Calculated properties

Mn_Mo substitutional defect at the coincidence-site interface of tetragonal-phase MoSi2(110) and N-terminated TiN(111), one impurity atom per 0.71 nm², near-coincidence match of 4:9 surface cells, in-plane rotation 0.1°, misfit accommodated by straining TiN 0.9% and 0.6% by RPBE (remark: the same calculation in r2SCAN missed its lab check; an idealized interface, with no sites tried inside the TiN; a lower, rearranged form isn't counted; the host has moments that may be an artifact; the fracture surfaces are metastable) -> Rice-Wang change in the work of separation per solute atom (negative if embrittling) (solute on the MoSi2 fracture surface) -0.54 eV
amorphous Ga-Zn oxide (Ga:Zn = 1:2), O atom (neighbours Ga at 1.85 Å (which has 5 O), Zn at 1.89 Å (4 O), Ga at 1.90 Å (5 O); 3.61 Å from the defect) at interstitial H (charge -1; as H on metal; nearest metals Zn at 1.7 Å, Ga at 1.7 Å, Zn at 2.7 Å, Zn at 3.0 Å and Zn at 3.1 Å) by r²SCAN ΔSCF (remark: not checked against measurements; a learned potential made the glass; usually not the lowest form at this charge; without the cell's charged background, about 0.2 eV higher per unit of positive charge) -> core-level O 1s binding-energy shift (relative to its element's mean in the defect-free film) -0.23 eV
α-cristobalite SiO2(101) with 4.9 single silanols per nm², N atom (in a molecule with no bond to the surface; bonded to 2 C and Si; accepting an H bond from O) of intact adsorbed SiH3(NEt2), coverage 0.61 per nm² by r²SCAN+rVV10 -> bond length N-C 1.48 Å, bond length N-Si 1.75 Å, hydrogen-bond length from H to its acceptor (accepted from O) 1.67 Å, height above the adsorbate-free surface's top heavy atom 1.7 Å
atomic Si adsorbed on Si-terminated IrSi(011) (axes b < a < c) precovered with 7.6 Si per nm², 1.57 nm² cell by rev-vdW-DF2 (remark: this method missed its lab check on clean surfaces) -> formation energy (against SiH4(g) and H2(g)) -0.43 eV, change in adsorption energy from the clean surface (positive if weaker) 0.30 eV